PBEsol+D3(BJ) predicts that neutral Cu on the Al site (10-fold site) in orthorhombic Al8Cu4Yb (space group Immm, no. 71) (supercell size: 26 atoms) has a DOS within ~0.4 eV of EF of 0.242 states/eV per atom.
r²SCAN predicts that Na on the Si site (site 2 of 2) in trigonal Pd2Si (space group P31m, no. 157) (sublattice concentration 1/9) has a DOS within ~0.4 eV of EF of 0.283 states/eV per atom.
r²SCAN predicts that Ta on the vanadium site in pyrochlore O7V2Y2 (sublattice concentration 1/8) (remark: doubtful: the average over energy may be far from the value at the Fermi level itself, and can even change the other way) has a DOS within ~0.4 eV of EF of 0.182 states/eV per atom.
OFR2 gives a neutral H interstitial defect in monoclinic C2GeSi4 (space group Cm, no. 8) (supercell size: 42 atoms) a DOS within ~0.4 eV of EF of 0.138 states/eV per atom.
r²SCAN gives orthorhombic Co2MnNiPt4 (space group Fmm2, no. 42) a DOS within ~0.4 eV of EF of 0.761 states/eV per atom, a spin polarisation of the electronic states near the Fermi level of -46.92 %, a largest single-site spin moment (m_max) of 3.913 Bohr magnetons and a MnCo2Ni5–MnCo2Pt5 mixing energy (Fmm2 endmembers as reference) of -35.81 meV atom⁻¹.
GGA-PBEsol gives Fe3Co8Ga5 (space group R-3m) a DOS within ~0.4 eV of EF of 0.524 states/eV per atom, a spin polarisation of the electronic states near the Fermi level of -2.75 % and a largest single-site spin moment (m_max) of 2.764 Bohr magnetons.
MS0 predicts that neutral Al on the Ta site (next to 3 Al, 3 Fe, 9 Mn and 1 Ta) in trigonal AlFeMn7Ta3 (space group P3m1, no. 156) (supercell size: 36 atoms) has a DOS within ~0.4 eV of EF of 0.958 states/eV per atom, a spin polarisation of the electronic states near the Fermi level of 15.70 %, a net spin magnetisation per cell of 32.29 Bohr magnetons and a largest single-site spin moment (m_max) of 2.242 Bohr magnetons.
r²SCAN predicts that a Ta substitutional in Ni (sublattice concentration 1/27) has a DOS within ~0.4 eV of EF of 1.127 states/eV per atom, a spin polarisation of the electronic states near the Fermi level of -70.00 %, a net spin magnetisation per cell of 16.25 Bohr magnetons and a largest single-site spin moment (m_max) of 0.856 Bohr magnetons.